1. low-density a-InGaZnO4 (ρ = 5.24 g/cm³), In atom (bonded to 5 O; 3.80 Å from the defect) at an O vacancy holding one H (charge +1; as H on metal; the missing O was bonded to 2 In and 1 Ga; nearest metals Ga at 1.8 Å, In at 2.3 Å, In at 2.4 Å, Ga at 3.3 Å and In at 3.4 Å): LAK on r2SCAN geometries (remark: such values missed their lab check, which had only other elements; a learned potential made the glass) indium-115 quadrupolar coupling C_Q 162 MHz